The neutral Hg vacancy (V_Hg) in MnHgSe₂ in #194 (vs. pure elements, 32 atoms/cell) was studied in GGA-PBEsol, where its defect formation energy equals 0.20 eV.

Within HSE, a film with its surfaces parallel to the (101̄1) planes of Rb₂HfCl₆ (rubidium hafnium chloride) (roughly 12 Å in thickness, a {111} face of the cubic parent, outermost rubidium substituted with thallium) is found to have a calculated smallest direct gap of 5.364 eV.

Au at the Cu position (Au_Cu) (site 1 of 2) in Cu₃Nb₂O₈ in #2 (1/6 substitution) was studied in BEEF-vdW (remark: not the ground state), where its net spin moment of the cell equals 3.999 μB and its largest spin moment on one atom equals 0.572 μB.

ordered Sn₀.₃₇₅Ge₀.₆₂₅ in #215 was studied in revTPSS, where its energy of formation equals 0.03 eV per atom.

the Hf₃Zr₂C₂N₃ (110) surface in #107 (t_film = 9.1 Å) was studied in HSE, where its work function equals 2.45 eV.

Within PBEsol+DMFT, the RhAg₂F₈ (100) surface in #12 (t_film = 14.5 Å) is found to have a calculated band gap of 0.00 eV.

Nb at the Te position (Nb_Te) in Sc₂MnTeO₈ in #65 (1/4 substitution) was studied in TASK, where its net spin moment of the cell equals 11 μB and its largest spin moment on one atom equals 3.111 μB.

The neutral F vacancy (V_F) in Rb₂TcF₆ in #164 (27-atom simulation cell) was studied in r²SCAN, where its mean outward shift of the defect site's first shell of neighbours equals -0.039 Å and its largest shift of a host atom equals 0.322 Å.

As substituting for Te (site 1 of 4) in Cd3STe2 in P1 (1 in 8) was studied in r²SCAN+SOC (remark: doubtful: it includes the strain energy of another functional's geometry), where its substitution energy equals 1.39 eV.

Ti₆Zn₅CoN₂ in #74 (dopants far apart) was studied in vdW-DF2, where its density of states within about 0.4 eV of the Fermi level equals 0.783 states/eV per atom.

Within vdW-DF3-opt1, As at the Ge position (As_Ge) (next to 2 Ge and 6 Sc) in ScGe₂ (scandium digermanide) in #63 (1/36 substitution) (remark: doubtful: it includes the strain energy of another functional's geometry) is found to have a substitution energy of -0.56 eV.

Sb substituting for Ge (site 5 of 7) in Ge7C in Imm2 (1 in 28) was studied in HSE, where its calculated widest gap near the Fermi level equals 0.218 eV and its calculated gap between filled and empty levels equals 0.000 eV.